Calculated properties

Compound	Symmetry	Method	Energy of formation [eV/atom]	expt.
U<sub>2</sub>RhC<sub>2</sub>	I4/mmm	PBE	-0.31	-
tin	C2/m	r2SCAN	0.05	Sn (grey, Fd-3m): formation enthalpy -2.1 kJ/mol (298 K)
ScFe	Pm-3m	PBE	-0.02	-
Fe<sub>2</sub>MnSb	Cmcm	r2SCAN	0.04	-
copper gallium sulfide	Pmc2<sub>1</sub>	r2SCAN	-0.70	-
SrCoF<sub>5</sub>	C2/c	r2SCAN+U	-3.06	-
NaHfVSe<sub>4</sub>	Cm	r2SCAN+rVV10	-1.31	-
Gd<sub>2</sub>Pd<sub>4</sub>PtHg	P4/mmm	r2SCAN	-0.79	-
(C<sub>6</sub>H<sub>8</sub>O<sub>4</sub>)(Br<sub>2</sub>)	P-1	r2SCAN+D4	-0.40	-
Cd<sub>2</sub>Mn<sub>3</sub>O<sub>8</sub>	C2/m	PBE+U	-1.66	-
Na2CrMoS4	R-3m	r2SCAN	-1.13	-
Zr2Mn3Co3Ir2	R-3m	r2SCAN	-0.44	-
SrAlSbTe<sub>4</sub>	Pnma	r2SCAN	-0.80	-
Li2VS2	P-3m1	r2SCAN+rVV10	-1.36	-
AcScO<sub>3</sub>	Pnma	r2SCAN	-3.82	-
Hg<sub>2</sub>TeS	P3<sub>2</sub>21	r2SCAN+rVV10	-0.17	-
NaRuO<sub>3</sub>	Pnma	r2SCAN+rVV10	-1.42	-
Mn<sub>3</sub>Fe<sub>2</sub>O<sub>2</sub>F<sub>8</sub>	P2<sub>1</sub>	r2SCAN+U	-2.60	-
AlBr3	P21/c	r2SCAN+D4	-1.23	formation enthalpy -527 kJ/mol (298 K)
Cu<sub>2</sub>Al<sub>3</sub>AsSe<sub>4</sub>	I-4m2	PBEsol	-0.55	-
NiMnBr<sub>4</sub>	P2<sub>1</sub>2<sub>1</sub>2	r2SCAN+U+rVV10	-0.89	-
U<sub>5</sub>CN<sub>3</sub>	P3m1	r2SCAN	-1.06	-
K3InF6	P21/c	r2SCAN	-3.00	-
aluminum metaborate	P2<sub>1</sub>	r2SCAN+rVV10	-2.72	-
La<sub>4</sub>Nb<sub>2</sub>N<sub>7</sub>	P4/mmm	r2SCAN	-1.52	-
LaHCl	R-3m	rev-vdW-DF2	-1.53	-
SrReOF<sub>4</sub>	C2/c	r2SCAN	-2.91	-
Cu<sub>2</sub>ZnS<sub>2</sub>	I-42d	r2SCAN+rVV10	-0.39	-
K4CdP2	R-3m	HSE06	-0.39	-
Cs<sub>2</sub>PdTeO<sub>5</sub>	Pm	PBE	-1.19	-
BaMgI<sub>4</sub>	P2<sub>1</sub>/c	HSEsol	-1.57	-
CmBO<sub>3</sub>	P-1	r2SCAN	-3.17	-